DFT results

Crystal  Symmetry  Case  Theory  Result
MgAl2SiO6  Cmcm  -  DFT-HSE06  B (HSE06) 192 GPa; shear modulus (HSE06) 122 GPa; Young's modulus calculated with HSE06 302 GPa
Cr$_4$ZrN$_5$  P6$_3$/mmc  H in an interstitial position  DFT-r2SCAN  binding energy of a single interstitial H atom -0.49 eV; effective volume of one added hydrogen atom 2.9 Å³; net spin moment change of the simulation cell after inserting one hydrogen atom 0.99 μ_B
Gd7Cu16TaO32  C2  -  r2SCAN+U  G 67 GPa; modulus of elasticity 178 GPa
Cu$_2$PoO$_4$  I4$_1$/a  -  r2SCAN+U+rVV10  volume 11.2 Å^3/atom